## FeCoB2 (space group Pmc21), double counting: fixed, kelvin: 600
r2SCAN+DMFT at 600 K with a fixed double counting, paramagnetic results
DMFT bandgap Eg in the PM phase: 0.0 eV